Calculated properties

1. Sr4Ta3VO12 (space group Im-3m): r²SCAN+U partial DOS of Sr 4d states at EF per eV and Sr atom 0.031, partial DOS of Ta 5d states at EF per eV and Ta atom 0.64, partial DOS of V 3d states at EF per eV and V atom 0.087, partial DOS of O 2p states at EF per eV and O atom 0.032
2. Ti2TaSe6 (space group P-31m): r²SCAN+rVV10 partial DOS of Ti 3d states at EF per eV and Ti atom 0.99, partial DOS of Ta 5d states at EF per eV and Ta atom 0.85, partial DOS of Se 4p states at EF per eV and Se atom 0.11
3. Ag5HgSbO6 (space group P-31c): r²SCAN partial DOS of Ag 4d states at EF per eV and Ag atom 0.027, partial DOS of Hg 5d states at EF per eV and Hg atom 0.014, partial DOS of Sb 5s states at EF per eV and Sb atom 0.001, partial DOS of Sb 5p states at EF per eV and Sb atom 0.001, partial DOS of O 2p states at EF per eV and O atom 0.032
4. monoclinic Ti3Co2Si4 (space group C2/m): r²SCAN partial DOS of Ti 3d states at EF per eV and Ti atom 0.68, partial DOS of Co 3d states at EF per eV and Co atom 0.49, partial DOS of Si 3p states at EF per eV and Si atom 0.081
5. KCrCl2F (space group P4/mmm): r²SCAN+U partial DOS of Cr 3d states at EF per eV and Cr atom 0.14, partial DOS of Cl 3p states at EF per eV and Cl atom 0.021, partial DOS of F 2p states at EF per eV and F atom 0.003
6. orthorhombic ZrNb2Ru3 (space group Cmmm): r²SCAN partial DOS of Zr 4d states at EF per eV and Zr atom 0.34, partial DOS of Nb 4d states at EF per eV and Nb atom 1.27, partial DOS of Ru 4d states at EF per eV and Ru atom 0.82
7. ScPdPtSn (space group F-43m): r²SCAN partial DOS of Sc 3d states at EF per eV and Sc atom 0.51, partial DOS of Pd 4d states at EF per eV and Pd atom 0.28, partial DOS of Pt 5d states at EF per eV and Pt atom 0.23, partial DOS of Sn 5s states at EF per eV and Sn atom 0.046, partial DOS of Sn 5p states at EF per eV and Sn atom 0.42
8. cubic Nd6Mg23C (space group Fm-3m): r²SCAN partial DOS of Nd 5d states at EF per eV and Nd atom 1.62, partial DOS of C 2p states at EF per eV and C atom 0.15
9. hexagonal Sc4PbC2Bi (space group P-6m2): r²SCAN partial DOS of Sc 3d states at EF per eV and Sc atom 0.67, partial DOS of Pb 6s states at EF per eV and Pb atom 0.026, partial DOS of Pb 6p states at EF per eV and Pb atom 0.31, partial DOS of C 2p states at EF per eV and C atom 0.019, partial DOS of Bi 6s states at EF per eV and Bi atom 0.012, partial DOS of Bi 6p states at EF per eV and Bi atom 0.24
10. trigonal La2Pd4GaSn (space group P-3m1): r²SCAN partial DOS of La 5d states at EF per eV and La atom 0.66, partial DOS of La 4f states at EF per eV and La atom 0.080, partial DOS of Pd 4d states at EF per eV and Pd atom 0.24, partial DOS of Ga 4s states at EF per eV and Ga atom 0.045, partial DOS of Ga 4p states at EF per eV and Ga atom 0.70, partial DOS of Sn 5s states at EF per eV and Sn atom 0.029
11. monoclinic LaMg3Ru (space group P2_1/m): r²SCAN partial DOS of La 5d states at EF per eV and La atom 0.73, partial DOS of La 4f states at EF per eV and La atom 0.089, partial DOS of Ru 4d states at EF per eV and Ru atom 0.68
12. monoclinic Hf5O2N5 (space group C2/m): r²SCAN partial DOS of Hf 5d states at EF per eV and Hf atom 0.14, partial DOS of O 2p states at EF per eV and O atom 0.010, partial DOS of N 2p states at EF per eV and N atom 0.037
13. monoclinic Ti2Ta4Al3C3 (space group C2/c): r²SCAN partial DOS of Ti 3d states at EF per eV and Ti atom 0.59, partial DOS of Ta 5d states at EF per eV and Ta atom 0.48, partial DOS of Al 3p states at EF per eV and Al atom 0.12, partial DOS of C 2p states at EF per eV and C atom 0.060
14. Sr3IrN3 (space group P63/m): r²SCAN partial DOS of Sr 4d states at EF per eV and Sr atom 0.29, partial DOS of Ir 5d states at EF per eV and Ir atom 0.88, partial DOS of N 2p states at EF per eV and N atom 0.41
15. orthorhombic Ca3Ga8Al3 (space group Immm): r²SCAN partial DOS of Ca 3d states at EF per eV and Ca atom 0.28, partial DOS of Ga 4s states at EF per eV and Ga atom 0.059, partial DOS of Ga 4p states at EF per eV and Ga atom 0.24, partial DOS of Al 3p states at EF per eV and Al atom 0.20
16. monoclinic MgInSn4 (space group C2/m): r²SCAN partial DOS of In 5s states at EF per eV and In atom 0.11, partial DOS of In 5p states at EF per eV and In atom 0.29, partial DOS of Sn 5s states at EF per eV and Sn atom 0.078, partial DOS of Sn 5p states at EF per eV and Sn atom 0.46
17. TaPdPt4 (space group C2/m): r²SCAN partial DOS of Ta 5d states at EF per eV and Ta atom 0.45, partial DOS of Pd 4d states at EF per eV and Pd atom 0.56, partial DOS of Pt 5d states at EF per eV and Pt atom 0.46
18. RaHfAs2 (space group R-3m): r²SCAN+rVV10 partial DOS of Ra 6d states at EF per eV and Ra atom 0.13, partial DOS of Hf 5d states at EF per eV and Hf atom 0.13, partial DOS of As 4s states at EF per eV and As atom 0.001, partial DOS of As 4p states at EF per eV and As atom 0.13
19. monoclinic La4PtAsS2 (space group P2/m): r²SCAN+rVV10 partial DOS of La 5d states at EF per eV and La atom 0.96, partial DOS of La 4f states at EF per eV and La atom 0.082, partial DOS of Pt 5d states at EF per eV and Pt atom 0.14, partial DOS of As 4s states at EF per eV and As atom 0.002, partial DOS of As 4p states at EF per eV and As atom 0.088, partial DOS of S 3p states at EF per eV and S atom 0.043
20. tetragonal ScTiAg4 (space group P4/mmm): r²SCAN partial DOS of Sc 3d states at EF per eV and Sc atom 0.41, partial DOS of Ti 3d states at EF per eV and Ti atom 1.00, partial DOS of Ag 4d states at EF per eV and Ag atom 0.025
21. tetragonal FePd2 (space group I4/mmm): r²SCAN partial DOS of Fe 3d states at EF per eV and Fe atom 0.63, partial DOS of Pd 4d states at EF per eV and Pd atom 0.24
22. monoclinic Rb2AuCdO (space group P2_1/m): r²SCAN+rVV10 partial DOS of Au 5d states at EF per eV and Au atom 0.023, partial DOS of Cd 4d states at EF per eV and Cd atom 0.008, partial DOS of O 2p states at EF per eV and O atom 0.11
23. SmRhZn (space group Pnma): r²SCAN partial DOS of Sm 5d states at EF per eV and Sm atom 0.60, partial DOS of Rh 4d states at EF per eV and Rh atom 0.29, partial DOS of Zn 3d states at EF per eV and Zn atom 0.008
24. orthorhombic SmNiGa (space group Pnma): r²SCAN partial DOS of Sm 5d states at EF per eV and Sm atom 0.63, partial DOS of Ni 3d states at EF per eV and Ni atom 0.40, partial DOS of Ga 4s states at EF per eV and Ga atom 0.031, partial DOS of Ga 4p states at EF per eV and Ga atom 0.55
25. tetragonal Sc2ZrGa (space group P4/mmm): r²SCAN partial DOS of Sc 3d states at EF per eV and Sc atom 0.84, partial DOS of Zr 4d states at EF per eV and Zr atom 0.94, partial DOS of Ga 4s states at EF per eV and Ga atom 0.011, partial DOS of Ga 4p states at EF per eV and Ga atom 0.20
26. monoclinic Hf2V4Si3C3 (space group C2/c): r²SCAN partial DOS of Hf 5d states at EF per eV and Hf atom 0.42, partial DOS of V 3d states at EF per eV and V atom 1.18, partial DOS of Si 3p states at EF per eV and Si atom 0.13, partial DOS of C 2p states at EF per eV and C atom 0.081
27. tetragonal Y2MgS3 (space group I4/mmm): r²SCAN partial DOS of Y 4d states at EF per eV and Y atom 0.58, partial DOS of S 3p states at EF per eV and S atom 0.052
28. tetragonal ScRh5Ga4 (space group P4/mmm): r²SCAN partial DOS of Sc 3d states at EF per eV and Sc atom 0.27, partial DOS of Rh 4d states at EF per eV and Rh atom 0.44, partial DOS of Ga 4s states at EF per eV and Ga atom 0.058, partial DOS of Ga 4p states at EF per eV and Ga atom 0.18
29. monoclinic VNi8B2 (space group C2/m): r²SCAN partial DOS of V 3d states at EF per eV and V atom 0.92, partial DOS of Ni 3d states at EF per eV and Ni atom 0.52, partial DOS of B 2p states at EF per eV and B atom 0.17
30. tetragonal Hf15In4Al (space group P4/mmm): r²SCAN partial DOS of Hf 5d states at EF per eV and Hf atom 0.78, partial DOS of In 5s states at EF per eV and In atom 0.017, partial DOS of In 5p states at EF per eV and In atom 0.22, partial DOS of Al 3p states at EF per eV and Al atom 0.22
31. monoclinic La3Pd4Al2 (space group C2/m): r²SCAN partial DOS of La 5d states at EF per eV and La atom 0.86, partial DOS of La 4f states at EF per eV and La atom 0.084, partial DOS of Pd 4d states at EF per eV and Pd atom 0.21, partial DOS of Al 3p states at EF per eV and Al atom 0.65
32. orthorhombic TaVNi (space group Imma): r²SCAN partial DOS of Ta 5d states at EF per eV and Ta atom 1.03, partial DOS of V 3d states at EF per eV and V atom 1.31, partial DOS of Ni 3d states at EF per eV and Ni atom 0.70